First-principles data

Task: estimate the r²SCAN result for Hf3Ta2WN6 in P3m1.
Answer: a-axis lattice constant 3.006 Å, lattice parameter c 16.79 Å, mass density 14.72 g/cm^3, nearest-neighbor distance averaged over all atoms 2.198 Å, min. N–1NN distance 2.168 Å and largest N–ligand distance in the first coordination shell 2.328 Å

Task: estimate the PBEsol result for LaFeSi3 in I4mm (-4.5% uniaxial strain along [110]).
Answer: density of states N(E) averaged over approximately EF ± 0.2 eV 0.447 states/eV per atom, strain-induced change in total energy 21.76 meV atom⁻¹ and uniaxial stress (+ tensile, − compressive) -9.604 GPa

Q: What does PBEsol give for Fe6Al5Ge in Cmmm?
A: The total magnetic moment per atom is 0.3 Bohr magnetons per atom.

Q: What does BEEF-vdW give for CO2-III in Cmce (at 2 GPa)?
A: The mh* (harmonic average over directions) is 2.971 m0.

Task: estimate the optB88-vdW result for GaBPAs in R3m.
Answer: C13 35.14 GPa, C33 221.7 GPa, C44 59.31 GPa, ν_VRH 0.200, empirically estimated Vickers hardness 10.23 GPa and isotropic aggregate VP 6.440 km s⁻¹

Q: What does r²SCAN+SOC give for CuInSb in I4mm (on the lattice of AgInSb)?
A: The calculated bandgap is 0.0 eV.

Task: estimate the r²SCAN result for NbIr2 in C2/m (on the lattice of CrIr2).
Answer: nearest-neighbor distance averaged over all atoms 2.604 Å and mean distance between the niobium site and the 12 closest atoms 2.662 Å

Task: estimate the HSE06 result for ordered CdS0.75Se0.25 in Pmc2_1.
Answer: total-energy difference E − E(ordered Pmn21) 0.259 meV atom⁻¹

Q: What does PBE0 give for NaBa2O6Br in Fm-3m?
A: The calculated min. direct gap is 3.289 eV.

Q: What does PBEsol give for Cd3Mg2STe4 in Cm?
A: The V/N is 32 Å³/atom.

Q: What does BLYP give for Ti6Ga2C in I4/mmm (on the lattice of V6Ga2C)?
A: The calculated bandgap is 0.0 eV.

Q: What does HSE06 give for hexagonal La2O3 in P-3m1 (+5.4% shear strain between [11-20] and [1-100])?
A: The calculated min. direct gap is 5.443 eV, the strain-induced change in total energy is 6.567 meV atom⁻¹ and the shear component of the stress tensor is 2.382 GPa.
Experiment gives La2O3 (C-form, Ia-3) an optical gap of 5.6 eV (film, onset of strong absorption, UV absorption edge).

Task: estimate the PET-OMat-S (machine-learned potential) result for Cd4SSe2Te in I-42m.
Answer: C44 21.73 GPa, ν_VRH 0.348, isotropic aggregate VP 3.495 km s⁻¹, speed of sound (shear waves, polycrystal) 1.687 km s⁻¹ and θD^el 180.9 K

Task: estimate the r²SCAN+D3(BJ) result for La6GeSb2 in Amm2.
Answer: V/N 31 Å³/atom

Q: What does r²SCAN give for Ag2ZnSiTe4 in I-4?
A: The bulk modulus B is 48 GPa.

Task: estimate the PBEsol result for BaMn2Ge2 in I4/mmm.
Answer: total magnetic moment per atom 0.8 Bohr magnetons per atom

Q: What does rigid-ion Morse (force field) give for Zn2SnGeO6 in R3?
A: The lowest q = 0 optical phonon frequency ν_opt (minus sign if imaginary) is 133.6 1/cm.

Q: What does HSE06 give for Mn3TeO8 in P2?
A: The calculated bandgap is 0.0 eV.

Task: estimate the HSE06 result for BaSrNb2O6 in Fm-3m.
Answer: calculated bandgap 0.0 eV

Task: estimate the r²SCAN result for K3VTe4 in I-43m.
Answer: formation energy per atom -0.9 eV/atom

Task: estimate the r²SCAN+D3(BJ) result for ordered Zr0.5Ti0.5Se2 in P2/m.
Answer: min. Zr–1NN distance 2.667 Å and largest Zr–ligand distance in the first coordination shell 2.668 Å

Task: estimate the PET-OMat-S (machine-learned potential) result for Mg2Hf2SbAs in Cmcm (+1% biaxial strain in the (001) plane).
Answer: strain-induced change in total energy 2.008 meV atom⁻¹ and mean biaxial stress (tension positive) 1.451 GPa

Task: estimate the GFN1-xTB (tight binding) result for Pd7Hg in Fm-3m.
Answer: modulus of rigidity (Hill average) 18.71 GPa, Hill-averaged Young's modulus 53.45 GPa, C11 136.7 GPa, C12 117.5 GPa, C44 29.23 GPa and ν_VRH 0.428

Q: What does PBEsol+SOC give for Pt3S2Se2Te2 in P3m1?
A: The density of states N(E) averaged over approximately EF ± 0.2 eV is 0.383 states/eV per atom.